Calculated properties

Task: estimate the HSE12 result for the neutral C_{N} defect in a sheet of CuC4N2H4Cl2 (26-atom cell) (remark: doubtful).
Answer: computed width of the largest electronic gap close to EF 2.912 eV

Task: estimate the GGA-PBEsol result for the neutral v_{F} defect in Ba2OFAt [No. 12] (30-atom cell).
Answer: computed width of the largest electronic gap close to EF 2.304 eV and computed occupied-unoccupied gap 0.088 eV

Task: estimate the HSE result for the Ba_{Sr} defect in ordered SrZr0.5Ti0.5O3 [No. 12] (1 in 6).
Answer: computed width of the largest electronic gap close to EF 4.130 eV and computed occupied-unoccupied gap 4.130 eV

Q: What does HSE give for the P_{Si} defect in Ge11Si [No. 6] (1 in 4)?
A: The computed width of the largest electronic gap close to EF is 0.695 eV and the computed occupied-unoccupied gap is 0.000 eV.